Computed values

[hybrid DFT (HSE06)] Li2Al2Te3Se (space group C2): calculated band gap = 3.13 eV
[r2SCAN+rVV10, averaged at 300 K] TlCs2SbI6 (space group No. 12): mean hole mass = 0.17 mₑ
[PBEsol, Reuss's bound at 300 K] BaB2C4 (space group No. 40): Reuss bulk modulus at 300 K by PBEsol = 103 GPa
[r2SCAN+rVV10] Na2KPO4 (space group No. 11): volume = 13.6 Å³ per atom